First-principles data

| formula | system | method | result |
|---|---|---|---|
| CHOH adsorbed on Ru(0001) precovered with 2.5 acac per nm² | 1.59 nm² cell, acac: acetylacetonate | rev-vdW-DF2 | shortest C–Ru bond length between adsorbate and surface 2.07 Å; shortest O–Ru bond length between adsorbate and surface 2.25 Å; intra-adsorbate C–H bond length 1.11 Å; intra-adsorbate C–O bond length 1.48 Å; intra-adsorbate O–H bond length 1.00 Å |
| CH₂CNH on the mixed aluminum/ruthenium-terminated RuAl (110) surface | - | rev-vdW-DF2 | shortest C–Ru bond length between adsorbate and surface 2.04 Å; shortest N–Al bond length between adsorbate and surface 1.93 Å; shortest N–Ru bond length between adsorbate and surface 2.23 Å; intra-adsorbate C–H bond length 1.09 Å; carbon–carbon bond length in the adsorbate 1.41 Å; intra-adsorbate C–N bond length 1.39 Å |